Calculated properties

formula; symmetry; case; theory; remark; result
Y2IrNi; Fm-3m; (110) surface, 11.9 Å film; BLYP; -; work function 2.41 eV
CaGe2P2; R-3m, No. 166; -; TM; -; theoretical band gap 0.00 eV
Ta3B2; P4/mbm; Se substituting for B, 1 in 12; r²SCAN; -; substitution energy 2.36 eV
HfTa5Mo6(001) slab; Immm, No. 71; 13.6 Å thin film; r²SCAN; -; work function 4.74 eV
La3NiCu3(001) slab; C2/m, No. 12; 14.5 Å thin film; r²SCAN; -; work function 2.96 eV
YRh2NiSi2; Imma, No. 74; gold on the nickel site, 1 out of 6; r²SCAN; -; density of states within about 0.4 eV of the Fermi level 0.386 states/eV per atom
AgIn3Sn2S8; R3m, No. 160; phosphorus on the tin site (6-fold site), 1 out of 4; r²SCAN; -; "lattice constant a 7.726 Å; lattice constant c 19.31 Å; mean distance from the doped site to its 6 nearest neighbours 2.593 Å; change in volume per atom -0.312 %"
Ni2Ge; P63/mmc, No. 194; aluminum on the nickel site (14-fold site), dopant: Al, 4.17%; r²SCAN; -; density of states within about 0.4 eV of the Fermi level 0.513 states/eV per atom
Cd2HgTe3(010) slab; Imm2, No. 44; 13.8 Å thin film; HSE06; -; theoretical smallest direct gap 1.492 eV
MgCd4Se2Te3; R3m, No. 160; -; LDA; -; mean electron mass 0.07 electron masses
AuSn2Sb(11-20) slab; R-3m, No. 166; 6.3 Å thin film; HISS; doubtful: it includes the strain energy of another functional's geometry; surface energy 0.53 J/m²
Sr3Cu3Zn8; Immm, No. 71; -; r²SCAN; -; "lattice constant a 4.326 Å; lattice constant b 10.43 Å; lattice constant c 12.36 Å"
CaMgAu2; -; (10-10) film, about 9 Å thick (on the ordered crystal's own axes), with Cu for the outermost Au; HSE06; -; theoretical band gap 0.00 eV
ScTiIrNi; F-43m, No. 216; cobalt on the nickel site, 1 out of 8; r²SCAN; doubtful; "density of states within about 0.4 eV of the Fermi level 0.748 states/eV per atom; net spin moment of the cell 0.052 μB; largest spin moment on one atom 1.601 μB; spin polarisation near the Fermi level -1.30 %"
CoNiGe; Pmc21, No. 26; -; HSE06; -; density of states within about 0.4 eV of the Fermi level 0.418 states/eV per atom
Ga2PAs; P-4m2, No. 115; neutral gallium-site vacancy (next to 4 P), 32-atom supercell, referenced to the pure elements; PET-OMat-S (machine-learned potential); -; defect formation energy 3.92 eV
Ga4AlP3Sb2(010) slab; Cm, No. 8; 6.1 Å thin film; LDA; doubtful: it includes the strain energy of another functional's geometry; surface energy 0.83 J/m²
ScAu3(100) slab; Pmmn, No. 59; 7.2 Å thin film; PBEsol; -; surface energy 1.22 J/m²
Co7Al; Fm-3m, No. 225; neutral aluminum-on-cobalt antisite (next to 12 Co), 32-atom host supercell; PBEsol; doubtful; net spin moment of the cell 36.29 μB
Sc6NiGa2; P-62m; neutral Ga vacancy, 27-atom cell; r²SCAN; doubtful; "density of states within about 0.4 eV of the Fermi level 0.766 states/eV per atom; spin polarisation near the Fermi level 35.41 %; net spin moment of the cell 10.66 μB; largest spin moment on one atom 0.485 μB"
Ti3VSi2Ge2; Pmmm, No. 47; -; r²SCAN; -; "lattice constant a 3.580 Å; lattice constant b 4.432 Å; lattice constant c 7.464 Å"
Zr5NbC6; C2/m; neutral B interstitial, 36-atom cell; r²SCAN; -; density of states within about 0.4 eV of the Fermi level 0.210 states/eV per atom
TaRu6Al5; Cmmm, No. 65; neutral ruthenium-site vacancy (next to 6 Al, 6 Ru and 2 Ta), 36-atom host supercell; r²SCAN; -; density of states within about 0.4 eV of the Fermi level 0.592 states/eV per atom
Ta2WAlC2; P3m1; Hf substituting for Ta (site 3 of 4), 1 in 16; N12; doubtful: the cells may differ in a second way, such as a distortion that only some of them made, so their differences needn't come from the stated change; density of states within about 0.4 eV of the Fermi level 0.354 states/eV per atom
Sr3Au4Cu2; C2/m, No. 12; silver on the copper site, 1 out of 6; BEEF-vdW; doubtful: it includes the strain energy of another functional's geometry; substitution energy -0.11 eV
Y6RuGa2(10-10) slab; P-62m, No. 189; 6.7 Å thin film; HSE06; -; density of states within about 0.2 eV of the Fermi level 0.862 states/eV per atom
Zn4STeSe2; Pm, No. 6; -; r²SCAN; -; "onset of strong absorption (10 per μm) 3.334 eV; reflectance at 589 nm 22.43 %; refractive index at 589 nm 2.796; extinction coefficient at 589 nm 0.093; refractive index at 193 nm 1.990; extinction coefficient at 193 nm 2.449"
Hf6MnVN2; Amm2, No. 38; -; r2SCAN+rVV10; -; "density of states within about 0.4 eV of the Fermi level 0.579 states/eV per atom; spin polarisation near the Fermi level -14.10 %; largest spin moment on one atom 3.629 μB"
Mo3P; I-42m; Se substituting for P, 25% Se; r2SCAN+rVV10; -; density of states within about 0.4 eV of the Fermi level 0.690 states/eV per atom
Cu2NiO3(010) slab; Pmmn, No. 59; 9.3 Å thin film; PBEsol; not the ground state; "density of states within about 0.2 eV of the Fermi level 0.739 states/eV per atom; spin polarisation near the Fermi level -5.51 %"
Ra2YMoO6; Fm-3m, No. 225; -; PET-MAD-S 1.6 (machine-learned potential); -; volume 15.4 Å³ per atom
MgRuO4; Pnc2, No. 30; neutral ruthenium-on-magnesium antisite, 24-atom supercell, referenced to the pure elements; optB86b-vdW; doubtful: it includes the strain energy of another functional's geometry; defect formation energy 2.19 eV